DFT results

MgCoBO4 in Pnma, Be on B's site, in the growth that favours it most; r2SCAN with HSE06 band edges (remark: further charges may be stable); formation energy with Fermi level in mid gap 0.92 eV
inverse spinel dizinc stannate in Imma, N_O, site 8i at 0.23 0.25 0.0, in the growth that favours it most; r2SCAN with HSE06 band edges; formation energy with Fermi level in mid gap 2.79 eV
Y2S3 in Pnma, interstitial S, in the growth that favours it most; r2SCAN with HSE06 band edges (remark: further charges may be stable); formation energy with Fermi level in mid gap 1.66 eV
sillimanite (Al2SiO5) in Pnma, H_i, in the growth that favours it most; r2SCAN with HSE06 band edges; formation energy with Fermi level in mid gap 1.74 eV
La2Pd2O5 in P4_2/m, Cl_O, site 8k at 0.2 0.59 0.24, in the growth that favours it most; r2SCAN with HSE06 band edges; formation energy with Fermi level in mid gap 2.43 eV
BiTeO4 in C2, Te vacancy, site 4c at 0.23 0.63 0.64, in the growth that favours it most; r2SCAN with HSE06 band edges (remark: further charges may be stable); formation energy with Fermi level in mid gap 5.11 eV
cubic scandium sesquioxide, Zn_i, in the growth that favours it most; r2SCAN with HSE06 band edges (remark: further charges may be stable); formation energy with Fermi level in mid gap 2.44 eV
Si2(CN2)N2 in Aea2, B_C, in equilibrium with the phases into which the crystal would decompose; r2SCAN with HSE06 band edges (remark: further charges may be stable); formation energy with Fermi level in mid gap 1.88 eV